Computed values

* Ni3Cr2Te4 [P42/m]: DFT (r2SCAN) maximum atomic magnetic moment μ_max 3.40 μ_B, magnetization 0.00 T, magnitude of the spin polarization at the Fermi level 0.00 %, energetic preference for ferromagnetism over the lowest-lying alternative ordering -59 meV per magnetic atom
* Fe4YP2 [No. 136]: DFT (r2SCAN) maximum atomic magnetic moment μ_max 2.70 μ_B, magnetization 1.24 T, magnitude of the spin polarization at the Fermi level 67 %, energetic preference for ferromagnetism over the lowest-lying alternative ordering 44 meV per magnetic atom